intermetallic Hf2Pt2GaBi [I-42d] by DFT-r2SCAN → elastic constant (C11) 206 GPa, elastic constant (C12) 112 GPa, elastic constant (C13) 109 GPa, elastic constant (C33) 207 GPa, elastic constant (C44) 70.4 GPa, elastic constant (C66) 70.3 GPa
intermetallic Ca2Pd3Bi2 [C2/m] by DFT-r2SCAN → bulk modulus 70 GPa
La2Ni8As (lanthanum nickel arsenide) [Amm2] by DFT-r2SCAN → field gradient Vzz (La) 3.04 ×10²¹ V/m², field gradient's asymmetry (La) 0.91, quadrupole coupling size (La) 15.1 MHz, highest NQR line (La) 2.95 MHz, field gradient Vzz (As) 4.12 ×10²¹ V/m², field gradient's asymmetry (As) 0.08
GeSe3Y4 [Cmmm] by DFT-r2SCAN → resistivity times mean free path along worst axis 19.7 ×10⁻¹⁶ Ω m²
intermetallic RhGaSn [F-43m] by DFT-r2SCAN → nearest neighbours (Rh–Ga) 2.64 Å, nearest neighbours (Rh–Sn) 2.64 Å
Li2PuMo2O10 [P-1] by r²SCAN+U → calculated least direct gap 2.19 eV, calculated band gap with spin-orbit coupling 2.09 eV
CaNiCu [Cm] by DFT-r2SCAN → permittivity at 633 nm (ε1) -5.7, permittivity at 633 nm (ε2) 15
Zr4PdC2 (zirconium palladium carbide) [Cmcm] by DFT-r2SCAN → plasma frequency 2.92 eV, rms Fermi velocity 3.27 ×10⁵ m/s, resistivity times mean free path 19.9 ×10⁻¹⁶ Ω m², lowest plasma frequency 1.58 eV, highest plasma frequency 4.16 eV, resistivity times mean free path along best axis 10.1 ×10⁻¹⁶ Ω m²